First-principles data

| formula | symmetry | case | theory | remark | result |
|---|---|---|---|---|---|
| monoclinic Bi3K3SSe3Te2 | Cm | - | HISS | - | softest optical mode frequency at q = 0 (negative if unstable) 23.46 cm⁻¹ |
| cubic InY2Zn | Fm-3m | (110) in-plane biaxial strain of +1.5% | HSE06 | - | calculated band gap E_g 0.00 eV |
| double perovskite La2LiNbO6 | - | shear strain of +4.5% between the [001] and [010] directions | BEEF-vdW | - | calculated smallest valence-to-conduction band gap at the same k-point 3.439 eV |
| tetragonal Co2MgTa | P4/mmm | - | r²SCAN | - | lattice parameter a 3.040 Å; lattice parameter c 6.200 Å; mass per unit volume 9.366 g/cc; average nearest-neighbour interatomic distance 2.608 Å; minimum distance from Mg to its nearest neighbors 2.743 Å; first-shell Mg bond distance (max.) 3.100 Å |
| tetragonal CuPt2 | I4/mmm | - | PBEsol | - | electronic density of states near the Fermi level (within about 0.2 eV) 1.210 states/eV per atom; average Fermi velocity 3.541 10⁵ m/s; Drude plasma energy ħω_p averaged over directions 6.590 eV; basal-plane Drude plasma energy ħω_p 7.126 eV; intraband plasma frequency ω_p (E ∥ c) 5.358 eV; directionally averaged resistivity–mean free path product 5.700 10⁻¹⁶ Ω m² |
| KCd4Sb3 | P4/mmm | - | LDA | - | stiffness matrix element C44 0.57 GPa; Hill-averaged Poisson ratio 0.439; polycrystalline longitudinal sound velocity 2.501 km/s; transverse acoustic velocity v_T in polycrystalline form 0.826 km/s; Debye characteristic temperature from elastic data 91.85 K |
| CsInBr2 | R-3m | - | PBEsol | doubtful | harmonic mean of the directional hole effective masses 1.323 m0 |
| tetragonal MoSnW | I4/mmm | at 1.5 gigapascals | HSE06 | - | electronic density of states near the Fermi level (within about 0.2 eV) 0.221 states/eV per atom |
| rhombohedral Cu3Hg2Ir | R-3m | - | r²SCAN | - | V/N 15.2 Å³/atom |
| monoclinic ordered Zn0.5Cd0.25Hg0.25S0.75Se0.25 | Pm | (001) in-plane biaxial strain of +2.4% | RS-DDH | - | calculated smallest valence-to-conduction band gap at the same k-point 1.576 eV |
| tetragonal AuFSSr | P4/nmm | - | PET-MAD-S 1.6 (machine-learned potential) | without LO-TO splitting | maximum zone-center phonon frequency (no LO-TO splitting) 305 cm⁻¹ |
| monoclinic Au3Sn4 | C2/m | - | PBEsol | - | softest optical mode frequency at q = 0 (negative if unstable) 29.82 cm⁻¹ |